Simulation summary

adsorbate-free W (110) facet, surface W atom (bonded to H and 10 W; level with the adsorbate-free surface's top heavy atom; one of 2 alike) beside reacted HI (split into I (on W) and H (on W)), surface concentration Γ = 0.88 nm⁻² / r2SCAN ΔSCF on r2SCAN+rVV10 geometries (remark: its lab check passed, but had no case like this; other products may be lower) / core-level W 4f7/2 binding energy (from the Fermi level, calibrated to one measured line): 31.20 eV / core-level W 4f7/2 binding-energy shift (relative to the substrate's own line): -0.19 eV / initial-state part of the W 4f7/2 shift (relative to the substrate's own line): -0.05 eV / final-state (screening) part of the W 4f7/2 shift (relative to the substrate's own line): -0.14 eV